Calculated properties

- Hf₆Sb₂As (P6̄2m, no. 189), (101̄0) slab, 19.4 Å film: vdW-DF (remark: doubtful: the cells may differ in a second way, such as a distortion that only some of them made, so their differences needn't come from the stated change) DOS within ~0.2 eV of E_F 0.674 states/eV per atom
- Ru₃Cr (Pmmn, no. 59), (001) slab, 13.8 Å film: DFT (PBEsol) DOS within ~0.2 eV of E_F 0.959 states/eV per atom
- MnKTe₂ (I4̄m2, no. 119): DFT-LDA DOS within ~0.2 eV of E_F 0.417 states/eV per atom, mean Fermi velocity ⟨v_F⟩ 3.959 10⁵ m/s, spin polarization near the Fermi level 91.62 %, max. atomic spin moment m_s 3.628 μB
- In₂Ba₄O (I4₁/amd, no. 141), (001) slab, 15.2 Å film: r2SCAN meta-GGA DOS within ~0.2 eV of E_F 1.064 states/eV per atom
- In₃Ir₂ (P3̄m1, no. 164), (0001) slab, 11.0 Å film: HISS DOS within ~0.2 eV of E_F 0.439 states/eV per atom
- AuPd₃Cr (C2/c, no. 15), (001) slab, 9.0 Å film: r2SCAN meta-GGA (remark: not the ground state) DOS within ~0.2 eV of E_F 0.924 states/eV per atom, spin polarization near the Fermi level 62.57 %, max. atomic spin moment m_s 3.790 μB
- ScYSi (I4/mmm, no. 139), (001) slab, 7.6 Å film: AM05 DOS within ~0.2 eV of E_F 1.486 states/eV per atom
- Ga₂PdPtCa (P4/nmm, no. 129), (100) slab, 4.1 Å film: r2SCAN meta-GGA DOS within ~0.2 eV of E_F 0.428 states/eV per atom
- InAg₄Au (P3m1, no. 156), (112̄0) slab, 5.9 Å film: r2SCAN meta-GGA (remark: doubtful) DOS within ~0.2 eV of E_F 0.299 states/eV per atom
- Cu₂YAs₂ (P3̄m1, no. 164), (112̄0) slab, 8.1 Å film: N12 DOS within ~0.2 eV of E_F 0.487 states/eV per atom
- Ti3ZnAl (Cmcm): r2SCAN meta-GGA DOS within ~0.2 eV of E_F 0.930 states/eV per atom
- B19 MoRh (Pmma): r2SCAN meta-GGA DOS within ~0.2 eV of E_F 0.771 states/eV per atom, mean Fermi velocity ⟨v_F⟩ 5.246 10⁵ m/s